First-principles data

r2SCAN+rVV10 shifted to the HSE06 gap gives triclinic C12H26Cl4N2O2Pt in P-1, no. 2 an energy at which direct absorption first reaches 1 per micrometre of 3.83 eV, a calculated absorption onset relative to the band gap of 0.24 eV, an energy at which direct absorption first reaches 10 per micrometre of 4.34 eV, an absorption coefficient at 589 nm from direct transitions of 0.00 per μm and an ideal solar cell efficiency for a 0.5 μm thick absorber with direct absorption only of 0.3 %.

r2SCAN shifted to the HSE06 gap predicts that monoclinic In2Mo2O7(SeO3)2·H2O in C2/c, no. 15 has an energy at which direct absorption first reaches 1 per micrometre of 4.53 eV, a calculated absorption onset relative to the band gap of 0.04 eV, an energy at which direct absorption first reaches 10 per micrometre of 5.11 eV, an absorption coefficient at 589 nm from direct transitions of 0.00 per μm and an ideal solar cell efficiency for a 0.5 μm thick absorber with direct absorption only of 0.0 %.

r2SCAN shifted to the HSE06 gap gives monoclinic zinc orthotitanate in C2, no. 5 an energy at which direct absorption first reaches 1 per micrometre of 4.27 eV, a calculated absorption onset relative to the band gap of 0.30 eV, an energy at which direct absorption first reaches 10 per micrometre of 4.64 eV, an absorption coefficient at 589 nm from direct transitions of 0.00 per μm and an ideal solar cell efficiency for a 0.5 μm thick absorber with direct absorption only of 0.0 %.

r2SCAN shifted to the HSE06 gap predicts that tetragonal KLiMnS2 in I-4m2, no. 119 has an energy at which direct absorption first reaches 1 per micrometre of 3.92 eV, a calculated absorption onset relative to the band gap of 0.43 eV, an energy at which direct absorption first reaches 10 per micrometre of 4.25 eV, an absorption coefficient at 589 nm from direct transitions of 0.00 per μm and an ideal solar cell efficiency for a 0.5 μm thick absorber with direct absorption only of 0.1 %.

r2SCAN+rVV10 shifted to the HSE06 gap gives monoclinic C6H16Ag2Br4N2 in P21/c, no. 14 an energy at which direct absorption first reaches 1 per micrometre of 4.16 eV, a calculated absorption onset relative to the band gap of 0.10 eV, an energy at which direct absorption first reaches 10 per micrometre of 4.53 eV, an absorption coefficient at 589 nm from direct transitions of 0.00 per μm and an ideal solar cell efficiency for a 0.5 μm thick absorber with direct absorption only of 0.0 %.

r2SCAN shifted to the HSE06 gap predicts that monoclinic F7SnY in P21/c, no. 14 has an energy at which direct absorption first reaches 1 per micrometre of 7.85 eV, a calculated absorption onset relative to the band gap of 0.18 eV, an energy at which direct absorption first reaches 10 per micrometre of 8.52 eV, an absorption coefficient at 589 nm from direct transitions of 0.00 per μm and an ideal solar cell efficiency for a 0.5 μm thick absorber with direct absorption only of 0.0 %.

r2SCAN shifted to the HSE06 gap predicts that monoclinic RbGd(SO4)2·H2O in P21/c, no. 14 has an energy at which direct absorption first reaches 1 per micrometre of 7.41 eV, a calculated absorption onset relative to the band gap of 0.02 eV, an energy at which direct absorption first reaches 10 per micrometre of 9.76 eV, an absorption coefficient at 589 nm from direct transitions of 0.00 per μm and an ideal solar cell efficiency for a 0.5 μm thick absorber with direct absorption only of 0.0 %.

r2SCAN+U shifted to the HSE06 gap gives monoclinic AsCMnNaO7 in P21, no. 4 an energy at which direct absorption first reaches 1 per micrometre of 3.65 eV, a calculated absorption onset relative to the band gap of 0.11 eV, an energy at which direct absorption first reaches 10 per micrometre of 3.71 eV, an absorption coefficient at 589 nm from direct transitions of 0.00 per μm and an ideal solar cell efficiency for a 0.5 μm thick absorber with direct absorption only of 0.8 %.

r2SCAN+rVV10 shifted to the HSE06 gap gives monoclinic C8H8BF2LiN2O4 in P21/m, no. 11 an energy at which direct absorption first reaches 1 per micrometre of 5.66 eV, a calculated absorption onset relative to the band gap of 0.08 eV, an energy at which direct absorption first reaches 10 per micrometre of 6.72 eV, an absorption coefficient at 589 nm from direct transitions of 0.00 per μm and an ideal solar cell efficiency for a 0.5 μm thick absorber with direct absorption only of 0.0 %.

r2SCAN+rVV10 shifted to the HSE06 gap gives monoclinic C12H18IN in P21, no. 4 an energy at which direct absorption first reaches 1 per micrometre of 4.50 eV, a calculated absorption onset relative to the band gap of 0.03 eV, an energy at which direct absorption first reaches 10 per micrometre of 4.60 eV, an absorption coefficient at 589 nm from direct transitions of 0.00 per μm and an ideal solar cell efficiency for a 0.5 μm thick absorber with direct absorption only of 0.0 %.

r2SCAN+rVV10 shifted to the HSE06 gap predicts that monoclinic I4K2NaRb in P2/m, no. 10 has an energy at which direct absorption first reaches 1 per micrometre of 4.78 eV, a calculated absorption onset relative to the band gap of 0.02 eV, an energy at which direct absorption first reaches 10 per micrometre of 5.64 eV, an absorption coefficient at 589 nm from direct transitions of 0.00 per μm and an ideal solar cell efficiency for a 0.5 μm thick absorber with direct absorption only of 0.0 %.

r2SCAN+rVV10 shifted to the HSE06 gap gives monoclinic BeCl3K in C2/m, no. 12 an energy at which direct absorption first reaches 1 per micrometre of 7.41 eV, a calculated absorption onset relative to the band gap of 0.17 eV, an energy at which direct absorption first reaches 10 per micrometre of 8.01 eV, an absorption coefficient at 589 nm from direct transitions of 0.00 per μm and an ideal solar cell efficiency for a 0.5 μm thick absorber with direct absorption only of 0.0 %.

r2SCAN shifted to the HSE06 gap predicts that K3Pr2SmO6 in C2/m (remark: 4f levels left out) has an energy at which direct absorption first reaches 1 per micrometre of 5.21 eV, a calculated absorption onset relative to the band gap of 0.08 eV, an energy at which direct absorption first reaches 10 per micrometre of 5.44 eV, an absorption coefficient at 589 nm from direct transitions of 0.00 per μm and an ideal solar cell efficiency for a 0.5 μm thick absorber with direct absorption only of 0.0 %.

r2SCAN+rVV10 shifted to the HSE06 gap predicts that K2LaPrS4 in P2/m (remark: 4f levels left out) has an energy at which direct absorption first reaches 1 per micrometre of 3.59 eV, a calculated absorption onset relative to the band gap of 0.31 eV, an energy at which direct absorption first reaches 10 per micrometre of 3.74 eV, an absorption coefficient at 589 nm from direct transitions of 0.00 per μm and an ideal solar cell efficiency for a 0.5 μm thick absorber with direct absorption only of 1.0 %.

r2SCAN+rVV10 shifted to the HSE06 gap predicts that orthorhombic Br3Ce4ClO4 in Amm2, no. 38 has an energy at which direct absorption first reaches 1 per micrometre of 3.63 eV, a calculated absorption onset relative to the band gap of 0.40 eV, an energy at which direct absorption first reaches 10 per micrometre of 7.04 eV, an absorption coefficient at 589 nm from direct transitions of 0.00 per μm and an ideal solar cell efficiency for a 0.5 μm thick absorber with direct absorption only of 1.1 %.

r2SCAN shifted to the HSE06 gap gives CsCdAlF6 in Imma an energy at which direct absorption first reaches 1 per micrometre of 7.91 eV, a calculated absorption onset relative to the band gap of 1.09 eV, an energy at which direct absorption first reaches 10 per micrometre of 8.26 eV, an absorption coefficient at 589 nm from direct transitions of 0.00 per μm and an ideal solar cell efficiency for a 0.5 μm thick absorber with direct absorption only of 0.0 %.

r2SCAN+rVV10 shifted to the HSE06 gap gives trigonal H4S5Sr3 in P-3m1, no. 164 an energy at which direct absorption first reaches 1 per micrometre of 4.54 eV, a calculated absorption onset relative to the band gap of 0.41 eV, an energy at which direct absorption first reaches 10 per micrometre of 4.70 eV, an absorption coefficient at 589 nm from direct transitions of 0.00 per μm and an ideal solar cell efficiency for a 0.5 μm thick absorber with direct absorption only of 0.0 %.

r2SCAN+rVV10 shifted to the HSE06 gap predicts that BaSrSnSe4 in Ama2 has an energy at which direct absorption first reaches 1 per micrometre of 2.90 eV, a calculated absorption onset relative to the band gap of 0.04 eV, an energy at which direct absorption first reaches 10 per micrometre of 3.26 eV, an absorption coefficient at 589 nm from direct transitions of 0.00 per μm and an ideal solar cell efficiency for a 0.5 μm thick absorber with direct absorption only of 5.7 %.

r2SCAN+U shifted to the HSE06 gap gives CrZrF6 in I4/mmm an energy at which direct absorption first reaches 1 per micrometre of 3.94 eV, a calculated absorption onset relative to the band gap of 0.20 eV, an energy at which direct absorption first reaches 10 per micrometre of 5.83 eV, an absorption coefficient at 589 nm from direct transitions of 0.00 per μm and an ideal solar cell efficiency for a 0.5 μm thick absorber with direct absorption only of 0.1 %.

r2SCAN+rVV10 shifted to the HSE06 gap predicts that monoclinic BaBr8Ca2Cd in P2/m, no. 10 has an energy at which direct absorption first reaches 1 per micrometre of 4.50 eV, a calculated absorption onset relative to the band gap of 0.13 eV, an energy at which direct absorption first reaches 10 per micrometre of 5.02 eV, an absorption coefficient at 589 nm from direct transitions of 0.00 per μm and an ideal solar cell efficiency for a 0.5 μm thick absorber with direct absorption only of 0.0 %.

r2SCAN+rVV10 shifted to the HSE06 gap gives C2H9N4NaO3S in P-1 an energy at which direct absorption first reaches 1 per micrometre of 4.64 eV, a calculated absorption onset relative to the band gap of 0.02 eV, an energy at which direct absorption first reaches 10 per micrometre of 4.79 eV, an absorption coefficient at 589 nm from direct transitions of 0.00 per μm and an ideal solar cell efficiency for a 0.5 μm thick absorber with direct absorption only of 0.0 %.

r2SCAN shifted to the HSE06 gap gives hexagonal FrH4LiN2 in P6222, no. 180 an energy at which direct absorption first reaches 1 per micrometre of 3.27 eV, a calculated absorption onset relative to the band gap of 0.07 eV, an energy at which direct absorption first reaches 10 per micrometre of 5.34 eV, an absorption coefficient at 589 nm from direct transitions of 0.00 per μm and an ideal solar cell efficiency for a 0.5 μm thick absorber with direct absorption only of 2.2 %.

r2SCAN+rVV10 shifted to the HSE06 gap predicts that triclinic C14H40N6O16 in P-1, no. 2 has an energy at which direct absorption first reaches 1 per micrometre of 5.67 eV, a calculated absorption onset relative to the band gap of 0.50 eV, an energy at which direct absorption first reaches 10 per micrometre of 6.57 eV, an absorption coefficient at 589 nm from direct transitions of 0.00 per μm and an ideal solar cell efficiency for a 0.5 μm thick absorber with direct absorption only of 0.0 %.

r2SCAN shifted to the HSE06 gap+SOC predicts that orthorhombic Br4Cu2RbTl in I222, no. 23 has an energy at which direct absorption first reaches 1 per micrometre of 3.69 eV, a calculated absorption onset relative to the band gap of 0.31 eV, an energy at which direct absorption first reaches 10 per micrometre of 3.94 eV, an absorption coefficient at 589 nm from direct transitions of 0.00 per μm and an ideal solar cell efficiency for a 0.5 μm thick absorber with direct absorption only of 0.9 %.

r2SCAN+rVV10 shifted to the HSE06 gap gives monoclinic sodium tetrachlorobismuthate in C2/c, no. 15 an energy at which direct absorption first reaches 1 per micrometre of 4.83 eV, a calculated absorption onset relative to the band gap of 0.01 eV, an energy at which direct absorption first reaches 10 per micrometre of 4.90 eV, an absorption coefficient at 589 nm from direct transitions of 0.00 per μm and an ideal solar cell efficiency for a 0.5 μm thick absorber with direct absorption only of 0.0 %.

r2SCAN+rVV10 shifted to the HSE06 gap predicts that monoclinic F2Hg2O2Se in P2/c, no. 13 has an energy at which direct absorption first reaches 1 per micrometre of 4.62 eV, a calculated absorption onset relative to the band gap of 0.29 eV, an energy at which direct absorption first reaches 10 per micrometre of 4.74 eV, an absorption coefficient at 589 nm from direct transitions of 0.00 per μm and an ideal solar cell efficiency for a 0.5 μm thick absorber with direct absorption only of 0.0 %.

r2SCAN+U shifted to the HSE06 gap gives trigonal K3O8P2V in P-3m1, no. 164 an energy at which direct absorption first reaches 1 per micrometre of 3.34 eV, a calculated absorption onset relative to the band gap of 0.29 eV, an energy at which direct absorption first reaches 10 per micrometre of 4.55 eV, an absorption coefficient at 589 nm from direct transitions of 0.00 per μm and an ideal solar cell efficiency for a 0.5 μm thick absorber with direct absorption only of 1.1 %.

r2SCAN+rVV10 shifted to the HSE06 gap gives rhombohedral Cl6HfSr in R-3, no. 148 an energy at which direct absorption first reaches 1 per micrometre of 5.61 eV, a calculated absorption onset relative to the band gap of 0.11 eV, an energy at which direct absorption first reaches 10 per micrometre of 5.65 eV, an absorption coefficient at 589 nm from direct transitions of 0.00 per μm and an ideal solar cell efficiency for a 0.5 μm thick absorber with direct absorption only of 0.0 %.

r2SCAN+rVV10 shifted to the HSE06 gap gives orthorhombic Ag2I4KTl in I222, no. 23 an energy at which direct absorption first reaches 1 per micrometre of 3.34 eV, a calculated absorption onset relative to the band gap of 0.58 eV, an energy at which direct absorption first reaches 10 per micrometre of 3.42 eV, an absorption coefficient at 589 nm from direct transitions of 0.00 per μm and an ideal solar cell efficiency for a 0.5 μm thick absorber with direct absorption only of 1.6 %.

r2SCAN shifted to the HSE06 gap gives K3(HF)2(HSO4)(SO4) in C2 an energy at which direct absorption first reaches 1 per micrometre of 8.88 eV, a calculated absorption onset relative to the band gap of 1.33 eV, an energy at which direct absorption first reaches 10 per micrometre of 9.67 eV, an absorption coefficient at 589 nm from direct transitions of 0.00 per μm and an ideal solar cell efficiency for a 0.5 μm thick absorber with direct absorption only of 0.0 %.

r2SCAN shifted to the HSE06 gap predicts that orthorhombic ErNa2O8PW in Ibca, no. 73 (remark: 4f levels left out) has an energy at which direct absorption first reaches 1 per micrometre of 6.52 eV, a calculated absorption onset relative to the band gap of 0.04 eV, an energy at which direct absorption first reaches 10 per micrometre of 6.77 eV, an absorption coefficient at 589 nm from direct transitions of 0.00 per μm and an ideal solar cell efficiency for a 0.5 μm thick absorber with direct absorption only of 0.0 %.

r2SCAN shifted to the HSE06 gap gives Rb2LaSmO4 in P2/m (remark: 4f levels left out) an energy at which direct absorption first reaches 1 per micrometre of 4.90 eV, a calculated absorption onset relative to the band gap of 0.22 eV, an energy at which direct absorption first reaches 10 per micrometre of 5.40 eV, an absorption coefficient at 589 nm from direct transitions of 0.00 per μm and an ideal solar cell efficiency for a 0.5 μm thick absorber with direct absorption only of 0.0 %.